Computed values

LAK on r2SCAN geometries run on amorphous phase of In-Ga-Zn-O with 3:2:1 cation stoichiometry, H that isn't a hydroxyl's at an O vacancy holding one H (charge 0; with one electron trapped on metals) (remark: not checked against measurements; a learned potential made the glass; such forms are almost never the stable ones; most sites may ionize in a larger cell; some sites have a separate and much higher structure than the next lower charge's) finished: mean ¹H Fermi contact hyperfine coupling across 14 sites = 66 MHz, minimum isotropic ¹H hyperfine coupling constant over 14 sites = 4.0 MHz, maximum isotropic ¹H hyperfine coupling constant over 14 sites = 281 MHz, ¹H isotropic hyperfine coupling (A_iso) scatter (1σ, N = 14 sites) = 72 MHz, ¹H isotropic hyperfine interaction, mean for the 5 sites bonded to both 1 Ga and 1 Zn = 21 MHz, ¹H isotropic hyperfine interaction, mean for the 3 sites bonded to both 1 In and 1 Ga = 57 MHz
r2SCAN run on amorphous Ga-Zn oxide (Ga:Zn = 2:1), H atom (neighbours Ga at 1.86 Å (which has 4 O); nearest O at 2.43 and 2.44 Å; H at 0.922 Å) at an O vacancy holding two H (charge +1; as H2; the missing O was bonded to 2 Ga and 2 Zn; nearest metals Ga at 2.2 Å, Ga at 2.3 Å, Zn at 2.3 Å, Zn at 2.4 Å and Zn at 3.4 Å) (remark: not checked against measurements; a learned potential made the glass; this form is never the stable one in HSE06) finished: ¹H a_iso = 242 MHz, ¹H hyperfine coupling tensor principal component (smallest in magnitude) = 227 MHz, principal value of A(¹H) with the second-largest magnitude = 228 MHz, ¹H HFCC (largest-magnitude principal component) = 273 MHz